Compound  Space group  Method  Bulk modulus [GPa]
BaPdAl2  Cmcm  DFT (r2SCAN)  55
monoclinic CrW$_2$Se$_4$S$_2$  Pc  r²SCAN+rVV10  50
tetragonal TiNi$_5$Zn$_4$  P4/mmm  DFT (r2SCAN)  170
C36H30N4  P-1  r²SCAN+rVV10  10
monoclinic Pd$_8$Cu$_3$  C2/m  DFT (r2SCAN)  178
monoclinic Ag$_2$RuO$_4$  C2/m  DFT (r2SCAN)  112
orthorhombic K$_7$NbAs$_4$  Pmn2$_1$  r²SCAN+rVV10  20
hexagonal Hf$_2$CAs  P6$_3$/mmc  DFT (r2SCAN)  181
TaPd6Au  P4/mmm  DFT (r2SCAN)  192
hexagonal Y$_3$AgGa$_3$Ge$_2$  P$\bar{6}$2m  DFT (r2SCAN)  82
BaRhIn3Sn  Pmma  DFT (r2SCAN)  48
tetragonal CrPt$_9$Sb$_2$  P4/mmm  DFT (r2SCAN)  210